formula; symmetry; functional; electrons per atom (filled shells, Si 3p); band centre from the Fermi level (filled shells, Si 3p) [eV]
tetragonal Fe4CoPtSi2; P-4m2; DFT (r2SCAN); 3.2; -5.02